DFT results

Mn3Pd3Si2Ge [P-6]
functional: MACE-MPA-0 (machine-learned potential)
shear modulus (Hill average): 54.20 GPa
Young's modulus (Hill average): 142.4 GPa
highest zone-centre vibration of the computed cell: 338.7 cm⁻¹
Poisson's ratio (Hill average): 0.314
longitudinal speed of sound in a polycrystal: 5.045 km/s
transverse speed of sound in a polycrystal: 2.626 km/s

rhombohedral ScCrFeCoO₆ [R3, rhombohedral]
functional: GGA-PBEsol
shear modulus (Hill average): 85.09 GPa
Young's modulus (Hill average): 225.9 GPa
elastic constant C11: 353.9 GPa
elastic constant C12: 192.0 GPa
elastic constant C13: 162.3 GPa
elastic constant C33: 261.2 GPa

monoclinic ordered Mg₀.₁₂₅Cd₀.₅Zn₀.₃₇₅O [Pm, monoclinic]
functional: SevenNet-l3i5 (machine-learned potential)
shear modulus (Hill average): 27.93 GPa
Young's modulus (Hill average): 77.21 GPa
Poisson's ratio (Hill average): 0.382

LaCo3Ni2 [Cmmm]
functional: MACE-MPA-0 (machine-learned potential)
shear modulus (Hill average): 45.71 GPa
Young's modulus (Hill average): 122.3 GPa
highest zone-centre vibration of the computed cell: 246.3 cm⁻¹
Poisson's ratio (Hill average): 0.338
longitudinal speed of sound in a polycrystal: 4.756 km/s
transverse speed of sound in a polycrystal: 2.353 km/s

YScInAlN4 [Pm]
functional: PET-MAD-S 1.6 (machine-learned potential)
shear modulus (Hill average): 111.7 GPa
Young's modulus (Hill average): 281.0 GPa
highest zone-centre vibration of the computed cell: 680.9 cm⁻¹
energy of mixing from YSc2AlN4 and YIn2AlN4 in the R3m structure: 14.62 meV/atom
Poisson's ratio (Hill average): 0.258
longitudinal speed of sound in a polycrystal: 7.617 km/s

tetragonal Ba₄Hf₂ZrPbO₁₂ [I4/mmm, tetragonal]
functional: GGA-PBE
shear modulus (Hill average): 85.07 GPa
Young's modulus (Hill average): 212.3 GPa
highest zone-centre vibration of the computed cell: 746.7 cm⁻¹

tetragonal Fe₂CoNi [P4/mmm, tetragonal]
functional: EAM (force field)
shear modulus (Hill average): 54.22 GPa
Young's modulus (Hill average): 145.8 GPa
elastic constant C11: 177.3 GPa
elastic constant C12: 145.8 GPa
elastic constant C13: 146.4 GPa
elastic constant C33: 177.9 GPa

orthorhombic PtPdGeSi [Pmn2₁, orthorhombic]
functional: PET-MAD-S 1.6 (machine-learned potential)
shear modulus (Hill average): 58.41 GPa
Young's modulus (Hill average): 154.6 GPa

rhombohedral YInP₂ [R3̄m, rhombohedral]
functional: PET-OMat-S (machine-learned potential)
shear modulus (Hill average): 30.52 GPa
Young's modulus (Hill average): 80.88 GPa
elastic constant C11: 138.7 GPa
elastic constant C12: 53.99 GPa
elastic constant C13: 47.35 GPa
elastic constant C33: 121.4 GPa

trigonal GaAlNP [P3m1, trigonal]
functional: GGA-PBEsol
shear modulus (Hill average): 56.41 GPa
Young's modulus (Hill average): 145.3 GPa
elastic constant C11: 183.1 GPa
elastic constant C12: 78.79 GPa
elastic constant C13: 64.94 GPa
elastic constant C33: 250.4 GPa

orthorhombic ordered In₀.₅Al₀.₅P₀.₅As₀.₅ [Pmm2, orthorhombic]
functional: PET-OMAD-S+D3(BJ) (machine-learned potential)
shear modulus (Hill average): 31.13 GPa
Young's modulus (Hill average): 81.59 GPa
Poisson's ratio (Hill average): 0.311
longitudinal speed of sound in a polycrystal: 5.074 km/s
transverse speed of sound in a polycrystal: 2.659 km/s
elastic Debye temperature: 309.8 K

cubic ordered Sc₀.₂₅In₀.₇₅N [Pm3̄m, cubic]
functional: PET-MAD-S 1.6 (machine-learned potential)
shear modulus (Hill average): 112.7 GPa
Young's modulus (Hill average): 280.6 GPa
energy of mixing from InN and ScN in the Fm-3m structure: 55.61 meV/atom
Poisson's ratio (Hill average): 0.245
longitudinal speed of sound in a polycrystal: 6.653 km/s
transverse speed of sound in a polycrystal: 3.868 km/s

HfSnSi2O8 [Immm]
functional: MACE-MPA-0 (machine-learned potential)
shear modulus (Hill average): 128.1 GPa
Young's modulus (Hill average): 323.1 GPa
highest zone-centre vibration of the computed cell: 844.9 cm⁻¹
energy of mixing from SnSiO4 and HfSiO4 in the Cmmm structure: 4.023 meV/atom

triclinic PdPt₃Al₃Ge [P1, triclinic]
functional: MACE-MPA-0 (machine-learned potential)
shear modulus (Hill average): 49.84 GPa
Young's modulus (Hill average): 135.1 GPa
highest zone-centre vibration of the computed cell: 282.5 cm⁻¹
energy of mixing from Pd4Al3Ge and Pt4Al3Ge in the R3 structure: -17.70 meV/atom
Poisson's ratio (Hill average): 0.356
longitudinal speed of sound in a polycrystal: 4.342 km/s

monoclinic ordered ZnIn₀.₅Ga₀.₅AlO₄ [C2/m, monoclinic]
functional: MACE-MPA-0+D3(BJ) (machine-learned potential)
shear modulus (Hill average): 78.69 GPa
Young's modulus (Hill average): 205.2 GPa
highest zone-centre vibration of the computed cell: 661.1 cm⁻¹
energy of mixing from ZnInAlO4 and ZnGaAlO4 in the Imma structure: 7.205 meV/atom

orthorhombic Ti₄PdPt₃Sn₂Si₂ [Cmm2, orthorhombic]
functional: PET-OMAD-S (machine-learned potential)
shear modulus (Hill average): 61.88 GPa
Young's modulus (Hill average): 163.4 GPa
highest zone-centre vibration of the computed cell: 342.7 cm⁻¹
energy of mixing from Ti4PdPt3Sn4 and Ti4PdPt3Si4 in the P-43m structure: 18.73 meV/atom
Poisson's ratio (Hill average): 0.320
longitudinal speed of sound in a polycrystal: 5.072 km/s